{"formula": "F-substituted Si(100)-(2×1):OH,H (0.8 F/nm² replacing OH, originally one OH and one H per dimer with every OH on the same side of the row)", "case": "recoil ejection of F from the surface, kick along the outward normal to the F atom, which has 1 F-Si bond to the surface and lies 0.59 Å below the highest atom, 1.18 nm² cell at 0 K", "xc": "r2SCAN molecular dynamics", "remark": "this method missed its lab check on differences between elements' cohesive energies", "minimum recoil energy for ejection [eV]": 6.62, "recoil threshold energy normalised by the frozen-atom removal energy": 1.13}